Calculated properties

## N_O defect in a-In-Ga-Zn-O with a cation ratio of In:Ga:Zn = 5:1:3, at an O site originally bonded to In at 2.07 Å, Zn at 2.15 Å, In at 2.23 Å, In at 2.34 Å
r²SCAN results
remark: a learned potential made the glass; not checked against measurements, and a related check on crystals missed; a single hole may be bound too weakly; one site in one model; may include the glass's own relaxation; in a larger cell the conduction band may take its electrons
effective U parameter (correlation energy): 0.70 eV

## TiN in Fm-3m
r2SCAN+rVV10 on rescaled r2SCAN geometries results
E_form: -2.02 eV atom⁻¹
observed: formation enthalpy = -334 kJ/mol

## amorphous indium gallium zinc oxide with an atomic ratio of In:Ga:Zn = 2:3:1, O atom (bonded to 2 Ga and 1 Zn; to 1 In and 2 Ga without the defect; 3.13 Å from the defect) at an O vacancy holding one H (charge -1; as H on metal; the missing O was bonded to 2 In and 1 Ga; nearest metals Ga at 1.8 Å, In at 2.2 Å, In at 2.2 Å, Ga at 3.4 Å and In at 3.5 Å)
HSE06 on r2SCAN geometries results
remark: such values missed their lab check; a learned potential made the glass; it may ionize in a larger cell; metals trap two of the electrons, and in HSE06 such forms are almost never as stable as charge +1; includes a lasting rearrangement of the glass
oxygen-17 quadrupolar coupling C_Q: 5.73 MHz

## the gas-phase dissociative ionization e⁻ + ScOF → ScF + O⁺ + 2 e⁻
ωB97M-V//ωB97X-D3(BJ) results
remark: not checked against measurements; spin-contaminated
thermochemical threshold at 0 K: 20.36 eV

## polar orthorhombic Hf0.5Zr0.5O2 (space group Pca2_1) with 12.5% of the cations replaced by Sc and 12.5% by Ta, stress-free, one quasi-random Hf12Zr12Sc4Ta4O64 cell
r2SCAN+rVV10 results
mean q_B(Sc): 2.13 e
mean q_B(Hf): 2.73 e
mean q_B(Zr): 2.69 e
mean q_B(Ta): 3.04 e
mean q_B(O): -1.34 e

## the reaction IrH(PF3)4(g) + 9/4 O2(g) → Ir(s) + 4 POF3(g) + 1/2 H2O(g)
optB88-vdW//rev-vdW-DF2 results
remark: this method missed its lab check, putting depositions too far uphill
electronic reaction energy ΔE_r: -10.26 eV
reaction Gibbs energy at 200 °C with all gaseous species at partial pressures of 1 bar: -10.87 eV
reaction Gibbs energy at 300 °C with all gaseous species at partial pressures of 1 bar: -11.01 eV
reaction Gibbs energy at 400 °C with all gaseous species at partial pressures of 1 bar: -11.13 eV

## dissociative electron ionisation of isolated MoCl4(OH) (products: MoCl4, OH⁺, 2 e⁻)
ωB97M-V//ωB97X-D3(BJ) results
remark: not checked against measurements
thermochemical threshold at 0 K: 15.37 eV

## aqueous VO(OH)2-OVO(OH)2 + F⁻ reaction (V–O cleavage, V2O5 cluster model), 3 further explicit waters, etchant at 1 mol/L, a path on which the metal first binds the new group
ωB97M-V/SMD//B3LYP-D4 results
remark: this method missed its lab check; includes the metal's uptake of water; the metal may hold too few waters; forms with a further bridge, which can be much lower, were left out
electronic energy of the post-reactive complex measured from the reactants at infinite separation: -79.9 kJ mol⁻¹

## SiH2CH2CHCH2(a) → CH2CHCH2(a) + SiH2(a) at the Si-terminated CoSi2(111) surface
harmonic transition-state theory on r2SCAN+rVV10//rev-vdW-DF2 results
remark: the same calculation in rev-vdW-DF2 missed its lab check on barriers
log10 k_fwd (s⁻¹) at 200 °C: 7.8
log10 k_fwd (s⁻¹) at 300 °C: 8.9
log10 k_fwd (s⁻¹) at 400 °C: 9.6
300 °C reverse rate constant per site at unit coverages, log10(k/s⁻¹): 7.4

## SiF3–CH3 + HF (aqueous Si–C cleavage, low-k organosilicate cluster model), 1 further explicit water, etchant at 1 mol/L, associative path
ωB97M-V/SMD//B3LYP-D4 results
remark: this method missed its lab check; the change with temperature is unreliable
ΔG‡(80 °C, largest rise from reactants or any earlier minimum): 154.5 kJ mol⁻¹
log10 of the Eyring rate constant per bond (s⁻¹) at 80 °C and 1 M etchant: -10.0

## rhombohedral yttrium oxide fluoride in #166, Si incorporated on the O sublattice
r²SCAN results
remark: this charge state isn't settled
d_NN(Si–Y) at q = -1: 2.55 Å
Si displacement from the ideal lattice site, charge state -1: 0.50 Å
d_NN(Si–Y) at q = -2: 2.52 Å
Si displacement from the ideal lattice site, charge state -2: 0.62 Å
d_NN(Si–Y) at q = -3: 2.53 Å
Si displacement from the ideal lattice site, charge state -3: 0.63 Å

## the reaction BF* → B* + F* on Mo(111)
rev-vdW-DF2 results
remark: this method missed its lab check
transition-state energy relative to the adsorbed reactant: 0.68 eV